Simulation summary

Calculations on the (101) surface plane of Ta5VMo4 (space group #123) (9.4 Å thick film) with r²SCAN yield a near-Fermi-level density of states (DOS, window half-width ≈ 0.2 eV) of 0.926 states/eV per atom. With HSE06, we obtain for the (100) surface plane of MgLaZn2In (space group #119) (6.6 Å thick film) (remark: doubtful) a near-Fermi-level density of states (DOS, window half-width ≈ 0.2 eV) of 0.667 states/eV per atom. With r²SCAN, we obtain for the (110) surface of Gd2AgZn (space group P4/mmm) (5.1 Å film) a near-Fermi-level density of states (DOS, window half-width ≈ 0.2 eV) of 0.915 states/eV per atom, a spin polarisation near the Fermi level of 31.84 % and a largest single-site spin moment (m_max) of 7.484 μ_B. With HSE06, we obtain for the (10-10) surface of La3NiSn (space group P63/mmc) (6.4 Å film) (remark: doubtful) a near-Fermi-level density of states (DOS, window half-width ≈ 0.2 eV) of 0.867 states/eV per atom. With PBEsol, we obtain for the (100) surface plane of CeZn2Al2 (space group #139) (6.2 Å thick film) (remark: doubtful) a near-Fermi-level density of states (DOS, window half-width ≈ 0.2 eV) of 2.104 states/eV per atom, a spin polarisation near the Fermi level of 31.47 % and a largest single-site spin moment (m_max) of 0.803 μ_B. Calculations on a (100)-oriented film of Pd8Au3 (approx. thickness: 8 Å, orientation: {510} (parent cubic basis)) with PBEsol yield a near-Fermi-level density of states (DOS, window half-width ≈ 0.2 eV) of 1.557 states/eV per atom. With WC, we obtain for a (110)-oriented film of SnAs (thickness ≈ 12 Å, Si substituted for the outermost Sn) (remark: doubtful) a near-Fermi-level density of states (DOS, window half-width ≈ 0.2 eV) of 0.368 states/eV per atom. With HSE06, we obtain for the (10-10) surface plane of SrPtAl2 (space group #166) (9.9 Å thick film) a near-Fermi-level density of states (DOS, window half-width ≈ 0.2 eV) of 0.429 states/eV per atom.